Calculated properties

optB88-vdW//rev-vdW-DF2 gives bond scission in Nb(CH3)3Cl2* yielding Nb(CH3)3Cl* + Cl* on Si-terminated NbSi2(10-12) after adsorption of an additional 13.7 Si atoms nm⁻² (in-plane cell area 1.53 nm²) (remark: the same calculation in rev-vdW-DF2 missed its lab check on clean surfaces' barriers; an adsorbed state may be short-lived; a ligand has nearly left the adsorbed molecule; the layer has a lower arrangement that the search missed; the barrier may be too high, as the path starts above the reactants' lowest state) an activation barrier from the adsorbed reactant of 0.80 eV.
r²SCAN+rVV10//rev-vdW-DF2 predicts that the reaction SiH3Cl* → SiH3* + Cl* on Co/Si-terminated CoSi(100) precovered with 3.4 CH2CHCH2 per nm² (1.17 nm² cell) (remark: the same calculation in rev-vdW-DF2 missed its lab check on clean surfaces' barriers; the layer rearranges into a higher form than its reference, and a lower one may exist; it may split as it lands; the slab's lower magnetic state isn't used) has an activation barrier from the adsorbed reactant of 0.77 eV.
rev-vdW-DF2 gives Rh(acac)(CO)2* → Rh(CO)2* + acac* (acac = acetylacetonate) on Rh(111) with a preadsorbed CO layer of 3.8 per nm² (1.57 nm² cell, acac: acetylacetonate) (remark: this method missed its lab check on clean surfaces' barriers) an activation barrier from the adsorbed reactant of 1.03 eV, an energy of the transition state relative to the gas-phase reactant of -2.48 eV and an energy of the transition state less that on the clean surface, both relative to the gas of -0.16 eV.
rev-vdW-DF2 predicts that the decomposition of surface-bound N2H4 to surface-bound NH2NH and H on Mo(110) with 3.6 coadsorbed PF3 per nm² (in-plane cell area 1.12 nm²) (remark: this method missed its lab check on clean surfaces' barriers; the barrier may be too high, as the path starts above the reactants' lowest state) has an activation barrier from the adsorbed reactant of 0.88 eV, a reverse activation barrier from the separately adsorbed products of 1.87 eV and an energy of the transition state less that on the clean surface, both relative to the gas of -0.35 eV.
rev-vdW-DF2 gives the elementary step *HI → *H + *I on the Al-terminated (10-11) surface of Ni2Al3 (remark: this method missed its lab check; the saddle is mainly another motion than the bond's breaking) an activation barrier from the adsorbed reactant of 0.02 eV and an energy of the transition state relative to the gas-phase reactant of -0.42 eV.
r²SCAN+rVV10//rev-vdW-DF2 gives SiH2I2(ads) → SiH2I(ads) + I(ads) on tetragonal WSi2(112) (Si termination, I precoverage 5.6 nm⁻²) (in-plane cell area 1.24 nm²) (remark: the same calculation in rev-vdW-DF2 missed its lab check on clean surfaces' barriers; the surface itself rearranges; the layer has a lower arrangement that the search missed; the layer rearranges into a higher form than its reference, and a lower one may exist; may include a further rebuilding of the surface) an activation barrier from the adsorbed reactant of 1.73 eV.
rev-vdW-DF2 gives HCl* → Cl* + H* on Mo3Si(110), Si termination, C precoverage 8.9 nm⁻² (in-plane cell area 1.35 nm²) (remark: this method missed its lab check on clean surfaces' barriers; the surface itself rearranges; may include a further rebuilding of the surface) an activation barrier from the adsorbed reactant of 0.21 eV and a reverse activation barrier from the separately adsorbed products of 1.91 eV.
r²SCAN+rVV10//rev-vdW-DF2 predicts that the reaction SiH3N(CH3)2* → N(CH3)2* + SiH3* on Ru/Si-terminated CsCl-type RuSi(110) precovered with 4.1 N(CH3)2 per nm² (in-plane cell area 0.97 nm²) (remark: the same calculation in rev-vdW-DF2 missed its lab check on clean surfaces' barriers; the surface itself rearranges; the layer rearranges into a higher form than its reference, and a lower one may exist; a pose with a barely broken bond is lower; an adsorbed state may be short-lived; the saddle has no imaginary mode on a rigid slab; further bonds break past the saddle) has an activation barrier from the adsorbed reactant of 1.77 eV.